DFT results

Formula & Space group & Theory & Compression modulus [GPa] \\
\hline
Mn₃(AsO₄)₂ & P2₁/c, monoclinic & r2SCAN+U & 80 \\
CaIn₄Sn & Cmcm, orthorhombic & DFT (r2SCAN) & 42 \\
Ti₄C₂AsS & P6̄m2, hexagonal & DFT (r2SCAN) & 185 \\
Tl-1212 TlBa₂YCu₂O₇ & - & DFT (r2SCAN) & 115 \\
Ca₂Pd₂ZnAl & Ibam, orthorhombic & DFT (r2SCAN) & 57 \\
NbMn2P12 & C2/c & DFT (r2SCAN) & 140 \\
ScTi₃In₃ & P6₃/m, hexagonal & DFT (r2SCAN) & 86 \\
CaScInGa & P4mm, tetragonal & DFT (r2SCAN) & 55 \\
Cu3Cr4S8 & R3m & DFT (r2SCAN) & 86 \\
CrFeCoSi & F4̄3m, cubic & DFT (r2SCAN) & 249 \\
Ca₄SbAsO & I4mm, tetragonal & DFT (r2SCAN) & 54 \\
Mg8ZnN6 & P63/mcm & DFT (r2SCAN) & 121 \\
Nb2Co6B & Fm-3m & DFT (r2SCAN) & 222 \\
Ni9ZnSi2 & P4/mmm & DFT (r2SCAN) & 222 \\
BaAl₄As₂O₁₂ & I4/m, tetragonal & DFT (r2SCAN) & 179 \\
Zr₄Co₇Ge₆ & Im3̄m, cubic & DFT (r2SCAN) & 164 \\